Simulation summary

Pca2_1 HfO₂:Mg with 3.12% Mg on the cation sublattice and 1.56% compensating plus 1.56% uncompensated V_O on the O sublattice, zero stress, one Hf₃₁MgO₆₂ special quasirandom structure (SQS) | DFT-PBEsol (remark: not checked against measurements) | Hill average of the bulk modulus, KH 211 GPa | isotropic aggregate shear modulus, (GV + GR)/2 104 GPa
reaction SiH4* + Cl* → SiH3* + HCl* on Ru/Si-terminated CsCl-type RuSi(110) precovered with 7.2 Cl per nm², cell cross-section 0.97 nm^2 | rev-vdW-DF2 (remark: this method missed its lab check on clean surfaces' barriers; the surface itself rearranges; the layer rearranges into a higher form than its reference, and a lower one may exist; it binds differently on the clean surface; the clean surface's value is doubtful) | ΔETS relative to the clean surface (gas-phase reference for both) 1.09 eV
amorphous indium-zinc oxide (1:1 In:Zn), O atom (bonded to 3 In and 1 Zn; 2.05 Å from the defect) at interstitial H (charge +1; as a hydroxyl; nearest metals In at 2.6 Å, In at 2.7 Å, In at 2.7 Å, In at 2.8 Å and In at 2.9 Å) | DFT-r2SCAN (remark: not checked against measurements; a learned potential made the glass; without the cell's charged background, about 0.2 eV higher per unit of positive charge; with the core hole its sign may differ) | initial-state oxygen 1s core-electron binding energy minus its mean value in the film without defects 0.46 eV | O 1s binding energy shift without final-state effects, relative to the same atom in the absence of the defect 0.13 eV
ferroelectric LiTaO₃, point defect Nb_{Ta}, optimal growth conditions for doping, Nb at -7.72 eV and Ta at -8.46 eV on a chemical-potential scale where the pure elements are 0 | r2SCAN with HSE06 band edges (remark: not checked against measurements) | charge-state +3 formation energy (EF at the VB maximum) -2.53 eV | charge-state +2 formation energy (EF at the VB maximum) -1.59 eV | charge-state 0 formation energy (EF at the VB maximum) 0.02 eV | charge-state -1 formation energy (EF at the VB maximum) 4.89 eV | ΔHf (EF = E_VBM + Eg/2) 0.02 eV
amorphous indium-zinc oxide (1:5 In:Zn), O atom (bonded to 1 In and 3 Zn; 3.03 Å from the defect) at an O vacancy (charge 0; the missing O was bonded to 2 In and 2 Zn; nearest metals In at 1.2 Å, Zn at 2.0 Å, In at 2.5 Å, Zn at 2.7 Å and Zn at 3.6 Å) | DFT-r2SCAN (remark: such values missed their lab check; a learned potential made the glass) | ¹⁷O quadrupole coupling C_Q (eQV_zz/h) 2.08 MHz | asymmetry parameter η of the electric field gradient tensor 0.31
amorphous 10:1:1 indium-gallium-zinc oxide, O atom (bonded to 4 In; 3.40 Å from the defect) at interstitial H (charge -1; as H on metal; nearest metals In at 1.8 Å, In at 2.8 Å, Zn at 2.9 Å, Ga at 3.2 Å and In at 3.2 Å) | DFT-r2SCAN (remark: such values missed their lab check; a learned potential made the glass; usually not the lowest form at this charge; includes a lasting rearrangement of the glass) | ¹⁷O quadrupole coupling C_Q (eQV_zz/h) -2.82 MHz | asymmetry parameter η of the electric field gradient tensor 0.61
amorphous indium-gallium oxide (1:1 In:Ga), O atom (bonded to 1 In and 2 Ga; 2.63 Å from the defect) at interstitial H (charge -1; as H on metal; nearest metals In at 1.7 Å, Ga at 2.7 Å, In at 2.8 Å, Ga at 2.8 Å and Ga at 3.4 Å) | HSE06 on r2SCAN geometries (remark: such values missed their lab check; a learned potential made the glass; usually not the lowest form at this charge) | ¹⁷O quadrupole coupling C_Q (eQV_zz/h) 4.68 MHz
single Zr adatom on bare α-quartz SiO₂(0001), closed by siloxane bridges | DFT-PBEsol (remark: the same calculation in r2SCAN+rVV10 missed its lab check on barriers) | lowest-barrier direction's hop activation energy 0.185 eV | hopping diffusion barrier along the second easiest direction 0.208 eV
amorphous 4:1:1 indium-gallium-zinc oxide, O atom (of a hydroxyl; neighbours Zn at 2.06 Å (which has 4 O), In at 2.28 Å (6 O), In at 2.32 Å (5 O); H at 0.969 Å; 0.97 Å from the defect) at interstitial H (charge -1; as a hydroxyl; nearest metals Zn at 2.4 Å, In at 2.6 Å, In at 2.7 Å, In at 3.0 Å and In at 3.3 Å) | HSE06 on r2SCAN geometries (remark: such values missed their lab check; a learned potential made the glass; metals trap two of the electrons, and in HSE06 such forms are almost never as stable as charge +1; includes a lasting rearrangement of the glass) | ¹⁷O quadrupole coupling C_Q (eQV_zz/h) -5.71 MHz | asymmetry parameter η of the electric field gradient tensor 0.84
complex of BH₂Cl with AlH₂Cl formed when BHCl₂ and AlH₃ exchange ligands in the gas phase, multiplicity: singlet | r2SCAN-D4//ωB97X-D3(BJ) (remark: not checked against measurements) | H(298 K) − ΣH(free reactants, 298 K) -221.3 kJ/mol
Zn2SnO4 [P4122], Re on Sn's site | DFT-HSE06 | r_min(Re–O), charge state q = 0 2.00 Å | rhenium displacement from the lattice site in the 0 charge state 0.03 Å
baddeleyite (ZrO₂), Hᵢ–Y_{Zr} center, charge +1, spin 1/2, about C1 symmetry, nucleus: Zr with 7 O at 2.06 to 2.31 Å, 2.13 Å from the atom with the most spin | DFT-HSE06 (remark: a lower, rearranged state exists) | site spin magnetisation (Voronoi-cell integration) -0.007 electrons | integrated s spin density inside the atomic PAW sphere -0.002 electrons | PAW-sphere p spin population of the atom -0.001 electrons | d-projected spin magnetization within the atom's PAW sphere -0.006 electrons
monoclinic As₂Se₃, point defect Liᵢ | DFT-HSE06 | r_min(Li–Se), charge state q = +1 2.65 Å
hydroxylated bixbyite In₂O₃(111) with 3.4 bridging OH/nm², reaction O-GaEt2* + H2O → O-GaEt(OH)* + C2H6 (co-reactant's ligand exchange; following O-H* + GaEt3 → O-GaEt2* + C2H6; the grafted Ga is bonded to one O and one OH of the surface), periodic surface cell, 1.78 nm² | transition-state theory on RPBE//r2SCAN+rVV10 (remark: r2SCAN+rVV10 missed its lab check on barriers; a higher saddle may lie on the way; the barrier may be largely the molecule's release from another site) | log10 k (s⁻¹) for barrier crossing from the adsorbed state, 400 °C 5.5
alpha-GaN, Be_{Ga}–Al_{Ga} center, N↑ − N↓ equivalent to 1 μB at q = 0 and 0 μB at q = -1 | DFT-r2SCAN (remark: one charge would lose its carrier to a band; such values missed their lab check) | ħΩ (charge 0, 0/-1 configuration coordinate) 27 meV | relaxation energy in charge state -1, from the equilibrium geometry of charge state 0 0.99 eV | Huang–Rhys factor in charge state -1, starting from the geometry of charge state 0 18 | ħΩ (charge -1, 0/-1 configuration coordinate) 51 meV | photoluminescence linewidth at 0 K for recombination of a conduction-band electron with the defect in charge state 0 0.47 eV
amorphous indium-zinc oxide (1:3 In:Zn), Zn atom (bonded to 4 O; to 3 O without the defect; 3.62 Å from the defect) at an O vacancy with one H 2.1 Å away (charge -1; as H on metal; the missing O was bonded to 2 In and 2 Zn; the metals nearest to the vacant site are Zn at 1.7 Å, In at 2.0 Å, Zn at 2.3 Å, In at 2.6 Å and Zn at 2.6 Å) | LAK on r2SCAN geometries (remark: such values missed their lab check; a learned potential made the glass; it may ionize in a larger cell; metals trap two of the electrons, and in HSE06 such forms are almost never as stable as charge +1) | C_Q (e²qQ/h) of ⁶⁷Zn 37.5 MHz
adsorbed SiH₂Cl on the Si-terminated tetragonal-phase MoSi₂(112) slab with a preadsorbed (CH₃)₃CN coverage of 2.4 nm⁻², cell cross-section 1.65 nm^2 | rev-vdW-DF2 | adsorbate net charge from Bader charge analysis -0.23 e | change in work function due to adsorption 0.36 eV | highest harmonic wavenumber of the adsorbate 2209 cm^-1
CuAu-ordered GaAlAs2 [P-4m2], vanadium (V, which isn't a vacancy) on Ga's site, an ordered alloy, with the pure elements as reservoirs | DFT-HSE06 (remark: a hybrid suits this metal reservoir poorly; not checked against measurements) | ΔHf (EF = E_VBM + Eg/2) 0.30 eV | energetically most favorable charge state, Fermi level halfway between VBM and CBM 0.00 e | charge-state 0 formation energy (EF at the VB maximum) 0.30 eV | charge-state -1 formation energy (EF at the VB maximum) 1.73 eV
an SnS-type monolayer of PbGeTe2 (Ge and Te above, Pb and Te below), in a form with no polar shift, on its own relaxed lattice | DFT (LDA) (remark: not checked against measurements) | relative energy E_rel with the polar configuration as reference 35.59 meV per 4-atom cell
3C-SiC [F4̄3m], Hᵢ–P_{Si} center, 3C polytype, charge +1, spin 1/2, about C3v symmetry, nucleus: C with 4 Si at 1.87 to 1.90 Å, 3.56 Å from the atom with the most spin, mean of 3 alike | DD-PBE0 on HSE06 geometries (remark: this charge is never the stable one) | carbon-13 contact hyperfine coupling 8.17 MHz | axial component b of the carbon-13 hyperfine tensor (A∥ = a + 2b) 0.21 MHz | site spin magnetisation (Voronoi-cell integration) 0.001 electrons
Si-I, Fᵢ–Pt_{Si} center, M_tot = 1 μ_B at q = 0, M_tot = 0 μ_B at q = -1, metastable state at q = -1 | DD-r2SCAN (remark: from an extrapolated curve; such barriers missed their lab check, and real ones can be far lower) | ΔEb for electron capture, q = 0 (classical, from potential energy curves along the configuration coordinate) 0.00 eV | classical activation energy for hole capture at charge -1, from the CC diagram 1.21 eV
CdTe (F-43m) with As replacing 6.25% of the Te atoms (9.0×10²⁰ cm⁻³), periodic impurity array (q = 0), undoped r2SCAN+rVV10 latt. params., w/o SOC | LAK on r2SCAN geometries (remark: not checked against measurements) | doped-to-undoped band velocity ratio at the Fermi surface, corrected for supercell band folding 1.01 | unfolded spectral weight at the Fermi level 80 % | As character of the band at the Fermi surface 12 % | Fermi-surface band character from the original atom on the dopant site, before substitution 5.2 %
tetragonal ZrSiO₄ [I4₁/amd], F_{O}–Al_{Si} center, charge -1, spin 1/2, about Cs symmetry, nucleus: Zr with 7 O at 2.16 to 2.34 Å and 1 F at 2.25 Å, with the most spin | DD-PBE0 on HSE06 geometries | site spin magnetisation (Voronoi-cell integration) 0.731 electrons
hydroxylated (111) surface of MgO bearing 13.1 bridging OH groups per nm², following uptake of 2.2 HCl molecules per nm², reaction HCl(g) → HCl(surface, split or whole), 0.92 nm^2 surface supercell | r2SCAN+rVV10 (remark: not checked against measurements) | integral reaction energy at this coverage, averaged from zero coverage -0.91 eV | incremental reaction energy, averaged from 1.1 per nm² up to this coverage -0.73 eV